Computed values

La2YNi [P4mm], (110) surface, 9.8 Å film | DFT-r2SCAN | work function φ: 2.79 eV
NiAs-type AlP [P63/mmc], (10-10) surface, 9.3 Å film | MGGAC | work function φ: 6.27 eV
CuRhScSi2(100) slab [I-4m2, no. 119], 5.7 Å film | DFT-r2SCAN | work function φ: 4.42 eV
Au2GeSb(11-20) slab [R-3m, no. 166], 7.9 Å film | DFT-HSE06 | work function φ: 4.70 eV
Zr2Rh2Au [P4/mbm], (100) surface, 7.3 Å film | DFT-r2SCAN (remark: doubtful: the cells may differ in a second way, such as a distortion that only some of them made, so their differences needn't come from the stated change) | work function φ: 3.85 eV
LaTlI, neutral I-on-Tl antisite in a sheet, 24-atom cell | r²SCAN+D3(BJ)-ATM (remark: doubtful) | work function φ: 4.08 eV
Sn2TiSe6 [C2/m, no. 12], 2D slab, 2 layers | rev-vdW-DF2 | work function φ: 5.91 eV
CuAg6(11-20) slab [R-3m, no. 166], 4.3 Å film | HISS | work function φ: 4.24 eV